DFT results

Within LDA, GaB2N2P (#156) (on the lattice of AlB2N2P) is found to have a computed electronic band gap of 0.43 eV. antifluorite K2Se (#225) was studied in HSE06, where its computed lowest direct bandgap equals 2.989 eV. SrPbHfTiO6 (Pmmm) (+3% biaxial strain in the (001) plane, other dimensions held) was studied in LDA, where its mh* (harmonic average over directions) equals 0.498 mₑ. Within PBE+U, KBaNiO3 (#64) is found to have a magnetic moment of 0.00 Bohr magnetons per atom. In2GaTe2Se (#71) was studied in LDA (VWN), where its computed electronic band gap equals 0.00 eV. MgCuO2 (#156) (P3m1 order with 25% unlike pairs) was studied in GGA-PBEsol, where its mean density of states in a window of roughly ±0.4 eV centred on EF equals 0.564 states/eV per atom, its degree of spin polarisation around EF equals -23.68 % and its maximum spin magnetic moment on a single atom equals 0.392 μ_B. Pb2HfTiO6 (#99) was studied in GGA-PBEsol, where its mh* (harmonic average over directions) equals 0.511 mₑ and its energy relative to the P4/mmm phase equals -37.85 meV atom⁻¹. Within GGA-PBE, Sc2YN3 (#71) is found to have a crystallographic density Dx of 4.847 g/cc, an average distance from each atom to its closest neighbor of 2.276 angstrom, a lattice parameter a of 3.280 angstrom, a lattice constant b of 4.675 angstrom, a c-axis lattice parameter of 9.867 angstrom and an average Y-site bond length (6 nearest neighbors) of 2.371 angstrom. Measurements on ZrO2 (monoclinic, P21/c) find a formation enthalpy of -261.5 kcal/mol (298 K). rutile-type ZrO2 (P42/mnm) was studied in LAK (remark: doubtful: it includes the strain energy of another functional's geometry), where its formation energy from the elements equals -3.77 eV/atom. cubic BaZrO3 (Pm-3m) was studied in GGA-PBEsol (remark: doubtful), where its mh* (harmonic average over directions) equals 1.166 mₑ. Cu2CdSn (P-6m2) (-1.2% biaxial strain in the (11-20) plane) was studied in PW91, where its mean density of states in a window of roughly ±0.2 eV centred on EF equals 0.460 states/eV per atom and its average band velocity magnitude at EF equals 9.591 10⁵ m/s. Within HSE06@PBE, SnGe2Si3N8 (C2) is found to have a computed electronic band gap of 3.77 eV.